* Be + Br system (two neutral atoms in free space), for the lowest-energy unrestricted determinant found: scalar-relativistic r2SCAN ⟨S^2⟩ at 0.35 Å separation 0.76, ⟨S^2⟩ at 0.4 Å separation 0.75, ⟨S^2⟩ at 0.45 Å separation 0.75, ⟨S^2⟩ at 0.5 Å separation 0.75, ⟨S^2⟩ at 0.6 Å separation 0.75, ⟨S^2⟩ at 0.7 Å separation 0.76